| Formula | Space group | System | Functional | Remark | Result |
|---|---|---|---|---|---|
| trigonal BiRh₃S₆ | P3̄1c | temperature: 300 | Boltzmann equation in PET-MAD, on a structure that the potential relaxed and DFT didn't | - | share of the heat-carrying phonons' scattering that is by four-phonon collisions at 300 K by the Boltzmann equation in a learned potential 6.0 %; free path beyond which half of the heat is carried at 300 K by the Boltzmann equation in a learned potential 16.9 nm; lattice thermal conductivity along a at 300 K by the Boltzmann equation in a learned potential 7.21 W/(m K); lattice thermal conductivity along b at 300 K by the Boltzmann equation in a learned potential 7.21 W/(m K); lattice thermal conductivity along c at 300 K by the Boltzmann equation in a learned potential 1.72 W/(m K) |
| monoclinic TlPbCuGeO₄ | P2₁/c | temperature: 300 | Boltzmann equation in the hybrid HSE06 | relaxed again to a volume 9% larger than its try's | mean lattice thermal conductivity at 300 K by the Boltzmann equation in HSE06 0.42 W/(m K); lattice thermal conductivity in its worst direction at 300 K by the Boltzmann equation in HSE06 0.26 W/(m K); ratio of the best direction's lattice thermal conductivity to the worst's at 300 K by the Boltzmann equation in HSE06 2.29; mean width of the phonons, as a share of their frequency, in HSE06 at 300 K 6.2 %; share of the lattice thermal conductivity that is tunnelling between modes in HSE06 at 300 K 48 % |
| orthorhombic KCuO₂ | Pmmm | (010) surface plane | r2SCAN | - | surface energy 0.42 J/m² |
| tetragonal Cs₈ZnIn₁₀ | P4/nnc | - | r2SCAN | - | volume 46.8 Å³ per atom |
| hexagonal BaBe₃O₄ | P6̄2c | - | HSE06 | - | computed band gap 5.88 eV |
| rhombohedral NaBiTeSe | R3m | temperature: 300, bands: hse06, carriers: holes, doping: 19 | perturbation theory (r²SCAN) | - | electronic permittivity, as AMSET was given it 10.7 |
| TiNiZn2 | F-43m | (331) surface, no spin | r2SCAN | - | surface energy 1.88 J/m² |
| trigonal WBSe₃ | P3m1 | - | r2SCAN | - | electronic permittivity by r2SCAN 9.80 |
| rhombohedral Ti₄VMo₃C₈ | R3̄m | - | r2SCAN | - | logarithmic mean energy of the phonons that couple in r2SCAN 27.9 meV; London penetration depth without defects in r2SCAN 56 nm; coherence length without defects in r2SCAN 33 nm; spread of the superconducting gap over the Fermi surface in r2SCAN 44 %; product of λ and the phonons' mean square energy in r2SCAN 1298 meV²; depairing current density without defects 98 MA/cm² |
| alpha-BiB₃O₆ | - | - | r2SCAN | - | shear modulus 32 GPa; Young's modulus 79 GPa |
| rhombohedral Ta₂Pb₂CS₂ | R3̄m | - | r²SCAN, from the Fermi surface | - | mean plasma frequency 4.81 eV |
| cubic IrSn₂ | Fm3̄m | - | r²SCAN+rVV10, from the Fermi surface | - | mean plasma frequency 6.06 eV |
| triclinic CaCu₂SnGeTe₄ | P1 | (101) surface plane | r²SCAN+rVV10 | - | surface energy 0.42 J/m² |
| cubic IrPSe | P2₁3 | - | GLLB-SC | - | computed excess of the least direct gap over the band gap in GLLB-SC 0.31 eV |
| Pt2Ag5H4 | P4/mmm | - | r²SCAN+D4 | - | volume 12.5 Å³ per atom |
| monoclinic Ba₂GeO₄ | P2₁/c | temperature: 300 | HSE06 | - | lattice thermal conductivity in its best direction at 300 K by the Boltzmann equation in HSE06 1.28 W/(m K); mean lattice thermal conductivity with one isotope of each element at 300 K by the Boltzmann equation in HSE06 1.03 W/(m K); share of the heat-carrying phonons' scattering that is by four-phonon collisions at 300 K by the Boltzmann equation in HSE06 16.1 %; free path beyond which half of the heat is carried at 300 K by the Boltzmann equation in HSE06 9.0 nm; lattice thermal conductivity along a at 300 K by the Boltzmann equation in HSE06 0.94 W/(m K); lattice thermal conductivity along b at 300 K by the Boltzmann equation in HSE06 1.28 W/(m K) |
| LiSrN | Pnma | temperature: 300 | Boltzmann equation in PET-MAD, on a structure that the potential relaxed and DFT didn't | - | mean lattice thermal conductivity at 300 K by the Boltzmann equation in a learned potential 5.85 W/(m K); lattice thermal conductivity in its best direction at 300 K by the Boltzmann equation in a learned potential 8.73 W/(m K); lattice thermal conductivity in its worst direction at 300 K by the Boltzmann equation in a learned potential 4.35 W/(m K); ratio of the best direction's lattice thermal conductivity to the worst's at 300 K by the Boltzmann equation in a learned potential 2.01; mean lattice thermal conductivity with one isotope of each element at 300 K by the Boltzmann equation in a learned potential 5.91 W/(m K); mean width of the phonons, as a share of their frequency, at 300 K by the Boltzmann equation in a learned potential 2.90 % |
| orthorhombic LaRuRh₂Si₂ | Imma | - | LDA | - | shear modulus 97 GPa; Young's modulus 249 GPa |
| monoclinic Sr₃Mg₂CdZn₃Sb₆ | P2/m | - | Meep, on r²SCAN with the gap of HSE06 | - | wire-grid extinction ratio at 365 nm 54.9 dB; wire-grid transmittance at 365 nm 59 % |
| trigonal CsCo₂As₂ | P3̄m1 | - | r2SCAN | - | shear modulus 26 GPa; Young's modulus 66 GPa |
| trigonal HgBe₄TeSe₃ | P3m1 | temperature: 300 | Boltzmann equation in r²SCAN | - | mean lattice thermal conductivity at 300 K by the Boltzmann equation in r2SCAN 13.65 W/(m K); mean width of the phonons, as a share of their frequency, in r2SCAN at 300 K 0.7 %; share of the lattice thermal conductivity that is tunnelling between modes at 300 K by the Boltzmann equation in r2SCAN 0.53 % |
| SrPd2Au4 | I4/mmm | - | r2SCAN | - | net magnetic moment 0.00 μB per atom |
| monoclinic Cd₂NiO₄ | C2/m | (100) surface plane, non-spin-polarized | r²SCAN+U | - | ionization potential 5.27 eV |
| cubic Ni₂InO₄ | Fd3̄m | (311) surface plane | r2SCAN | - | work function 4.98 eV |
| triclinic LiW₃O₈ | P1̄ | - | HSE06 | - | computed least direct gap 0.78 eV |
| monoclinic LiNb₃O₈ | P2₁/c | - | r²SCANh | without LO-TO splitting | highest zone-center phonon frequency 920 cm⁻¹ |
| cubic Mg₂ZrIr | Fm3̄m | - | r²SCAN, from the optical spectrum | - | plasma energy of the free electrons 4.42 eV |
| monoclinic IrSiAs₃ | Pc | - | r2SCAN | - | computed least direct gap 0.71 eV |
| rhombohedral Co₃Ni₃CuSi₁₄ | R3 | (31̄2̄1) surface plane, non-spin-polarized | r2SCAN | - | surface energy 1.31 J/m² |
| rhombohedral Ge₃As₂ | R3̄m | - | r²SCAN, from the Fermi surface | - | mean plasma frequency in r2SCAN 6.27 eV |
| LiGaGeSi4As2 | P3m1 | (11-20) surface | r²SCAN+rVV10 | - | work function 4.88 eV |
| orthorhombic ordered Na₀.₅Li₀.₅N₃ | Pnma | - | r²SCAN+rVV10 | - | formation energy -0.17 eV per atom |